DFT results

According to vdW-DF2, rhombohedral B4Ge in R-3m has a volume of 10.5 Å³/atom.
According to DFT-PBE, a two-dimensional (2D) nanosheet of TiSSe (+2.4% biaxial strain in its plane) (remark: doubtful) has a work function of 5.41 eV.
At the HSE06@PBE level, a two-dimensional (2D) nanosheet of GaTe shows an electron affinity of 3.52 eV.
According to DFT-PBE, monoclinic ZrGeO4 in P21/c has a hole mass (harmonic mean over directions) of 1.965 m_e, a shear modulus (Hill average) of 99.17 GPa, a Young's modulus (Hill average) of 254.3 GPa, a Poisson's ratio (Hill average) of 0.282 and a longitudinal speed of sound in a polycrystal of 7.671 km/s.
According to DFT-PBEsol, L12 ScPt3 in Pm-3m has a density of states within about 0.2 eV of the Fermi level of 0.660 states/eV per atom, a mean Fermi velocity of 3.980 10⁵ m/s, a Drude plasma energy (mean over directions) of 4.874 eV and a resistivity times mean free path, ρλ (mean over directions) of 10.28 10⁻¹⁶ Ω m².
At the DFT-PBE level, orthorhombic Pd5IrGeSi2 in Amm2 (-1.5% biaxial strain in the (010) plane) shows a calculated band gap of 0.00 eV.
According to PET-OMat-S+D3(BJ) (machine-learned potential), monoclinic PbCd3Se4 in Cm has a bulk modulus of 32 GPa.
According to PET-OMAD-S (machine-learned potential), a two-dimensional (2D) nanosheet of ordered Mg0.5Cd0.5Cl2 (+1.5% biaxial strain in its plane) has an energy relative to the unstrained cell of 2.306 meV/atom and a mean in-plane stress, positive in tension of 0.599 N/m.
According to DFT-PBEsol, orthorhombic AuLiAl4 in Cccm has a density of 5.374 g/cm³, a mean distance to the nearest neighbour of 2.599 Å, a lattice constant a of 4.948 Å, a lattice constant b of 8.898 Å, a lattice constant c of 8.753 Å and a mean distance from the Li site to its 10 nearest neighbours of 2.624 Å.
According to DFT-r2SCAN, SrMgO2 in P4/mmm has a hole mass (harmonic mean over directions) of 1.069 m_e.
According to PBE+D3(BJ), hexagonal NbMo2HfS8 in P-6m2 has a density of states within about 0.4 eV of the Fermi level of 0.285 states/eV per atom.
At the DFT-PBEsol level, trigonal CdZnSSe in P3m1 shows an elastic Debye temperature of 237.0 K.
At the DFT-PBE level, tetragonal In3As2Sb in I-4m2 shows a formation energy of -0.18 eV/atom.
At the DFT-PBE level, TlInSeTe in Ima2 (-1% biaxial strain in the (010) plane) shows a volume of 32.3 Å³/atom.
At the DFT-PBEsol level, tetragonal TiNbN2 in I41/amd shows a volume of 9.9 Å³/atom.
At the DFT-r2SCAN level, a two-dimensional (2D) nanosheet of HfTiS2Se2 (+1% uniaxial strain along a shortest lattice vector) shows an ionization potential of 5.90 eV.